Simulation summary

PdPt3Zn4 (space group P4/mmm) / PET-OMAD-S (machine-learned potential) / energy of formation: -0.58 eV per atom